{"formula": "Cs₂FeF₆", "sg": "P3̄m1", "case": "AFM, alternating (101̄1) planes", "xc": "LDA", "remark": "doubtful: it includes the strain energy of another functional's geometry", "energy relative to the ferromagnetic start [meV per Fe atom]": 31.85}
{"formula": "Fe₅Ga", "sg": "C2/m", "case": "treated as non-magnetic", "xc": "MS0", "remark": "doubtful: it includes the strain energy of another functional's geometry", "energy relative to the ferromagnetic start [meV per Fe atom]": 614.0}